{"compound": "BaSrZr2O6", "space_group": "Amm2, No. 38", "method": "DFT (LDA)", "enthalpy of formation [eV atom⁻¹]": -3.66}
{"compound": "indium oxide", "space_group": "C2/m, No. 12", "measured": "In2O3 (Ia-3): formation enthalpy -930.9 kJ/mol (298 K)", "method": "DFT-PBE", "enthalpy of formation [eV atom⁻¹]": -1.50}